First-principles data

crystal & symmetry & method & electronic density of states at the Fermi level N(E$_{F}$) [per eV per atom] \\
\hline
CaP15 & P-1 & r2SCAN+rVV10 & 0.29 \\
Ca$_{4}$ScSe$_{5}$ & I4/mmm & r2SCAN+rVV10 & 0.22 \\
TiCuAg & P4/nmm & r2SCAN & 0.31 \\
Bi$_{5}$Ti$_{10}$V & I422 & r2SCAN & 0.73 \\